cubic Pt3Al, Li(Pt) center, 1/24 substitution
functional: PET-MAD-S 1.6 (machine-learned potential)
substitution energy: -0.50 eV

Cu5Sn (F-43m, #216), Zn(Sn) center, 1/4 substitution
functional: PET-OMAD-S (machine-learned potential)
substitution energy: 0.26 eV

HfTiAsP (P-3m1, #164), Pb(As) center, 1/8 substitution
functional: HSE06
substitution energy: 2.61 eV

Ca2Mg5As3N2 (I4/mmm), Si substituting for As (12-fold site), 1 in 12
functional: r2SCAN
substitution energy: 2.27 eV